Calculated properties

crystal	space group	functional	remark	energy of mixing from BaGaAl and BaGaSi in the P4/nmm structure [meV/atom]
Ba$_2$Ga$_2$AlSi	P-4m2, #115	PBEsol+D3(BJ)	doubtful: it includes the strain energy of another functional's geometry	12.80